Computed values

We ran r2SCAN+rVV10 on the band of the skeletal bend at C bonded to Mo and O (mixed with the skeletal bend at Mo bonded to five C and O; skeletal bend at O bonded to C and Hf; the 4th highest in wavenumber of 4 such; one mode per cell) at the reacting site after the step Mo(CO)6 → Mo(CO)5* + CO on hydroxylated monoclinic HfO2(-111), with 2.3 terminal OH and 2.3 bridging OH per nm² (1.3 nm² cell) (remark: not checked against measurements; the product may have lower forms) and found that its infrared intensity (per cell, field normal to the surface) is 0.1 km/mol.